| Crystal | Space group | Case | Theory | Remark | Magnetic moment [Bohr magnetons per atom] | observed |
|---|---|---|---|---|---|---|
| MnCo3Pt2Ni2 | P-4m2 | at 12 GPa | r2SCAN+rVV10 | - | 1.42 | - |
| Pb₃Ru₄Mn | I4/mmm | +0.8% equibiaxial strain in (001) | HSE06 | - | 0.00 | - |
| NiFe₃ | Immm | - | r2SCAN | - | 2.25 | - |
| Fe₆NbGe₄Si₂ | P6/mmm | - | PBEsol | doubtful | 0.00 | - |
| AlCuAgMn | F-43m | - | r2SCAN | - | 0.98 | - |
| Pb₂Mn | I4/mcm | keeping the MnSn₂ lattice | LDA | - | 0.65 | - |
| IrFe₃Si₄ | R3 | - | LDA | - | 0.14 | - |
| Mn2FeGaN | P4/mmm | - | r2SCAN | - | 1.81 | - |
| C₁₈H₁₉I₂FeN₆O₃S₂ | Cc | - | LDA+U | - | 0.10 | - |
| PtCo₂SiGe | Amm2 | - | PBEsol | - | 0.00 | - |
| BaCo2Si | P63/mmc | -2.4% biaxial strain in the (0001) plane | HSE12 | - | 0.93 | - |
| Ir₃Pd₃PtFe | Pmm2 | keeping the FePtPd₃Ni₃ lattice | r2SCAN | - | 0.46 | - |
| Zn₂CoY₃ | P4/mmm | 3 GPa | LDA | - | 0.02 | - |
| CoW₂Ta | Fm-3m | - | BEEF-vdW | not the ground state | 0.42 | - |
| IrSnF₆ | R-3 | keeping the PbIrF₆ lattice | r2SCAN | - | 0.12 | - |
| Au₄V | C2/m | - | WC | - | 0.00 | Au4V (Ni4Mo type, I4/m): saturation moment per atom 0.184 μB |